Calculated properties

SrPbTa<sub>2</sub>O<sub>7</sub> (strontium lead tantalum oxide) in C2 was studied in DFT-r2SCAN, where its orientationally averaged effective hole mass (harmonic average) equals 0.777 m₀ and its enthalpy of mixing ΔH<sub>mix</sub> from the C2/m end members Sr<sub>2</sub>Ta<sub>2</sub>O<sub>7</sub> and Pb<sub>2</sub>Ta<sub>2</sub>O<sub>7</sub> equals -2.631 meV/atom. MnPdTe2 in R3m was studied in rVV10, where its wavenumber of the lowest-lying optical phonon at the Brillouin zone centre (negative if imaginary) equals 63.04 cm-1. Within DFT-r2SCAN, Ga substituting for Au in Nb3Au in Pm-3n (1 in 8) is found to have a near-Fermi-level density of states (DOS, window half-width ≈ 0.4 eV) of 1.089 states/eV per atom. Within r2SCAN+SOC, the (010) face of IrPdSi<sub>2</sub> (iridium palladium silicide) in P2<sub>1</sub>/m (d<sub>slab</sub> = 10.5 Å) (remark: doubtful: it includes the strain energy of another functional's geometry) is found to have a surface energy σ of 1.9 J m-2. A Ge-for-Sc substitution (site 1 of 2) in Y<sub>3</sub>ScO<sub>6</sub> (yttrium scandium oxide) in R-3 (on 1 of 4 sublattice sites) was studied in DFT-PBEsol, where its energy of substitution equals 6.6 eV. A Cl-for-Se substitution in Rh<sub>2</sub>AgSe<sub>4</sub> (rhodium silver selenide) in I4<sub>1</sub>/amd (on 1 of 16 sublattice sites) was studied in DFT-PBEsol, where its near-Fermi-level density of states (DOS, window half-width ≈ 0.4 eV) equals 0.443 states/eV per atom. Within rev-vdW-DF2, an I-for-S substitution (next to 3 Mo) in TaMoS<sub>4</sub> (tantalum molybdenum sulfide) in P-6m2 (on 1 of 16 sublattice sites) is found to have an energy of substitution of 1.2 eV. Al2 As3 In4 P2 Sb1 in Pm was studied in TPSSh (remark: doubtful: it includes the strain energy of another functional's geometry), where its enthalpy of mixing ΔH<sub>mix</sub> from the Pm end members In<sub>2</sub>AlPAs<sub>2</sub> and In<sub>2</sub>AlPSb<sub>2</sub> equals 12.04 meV/atom.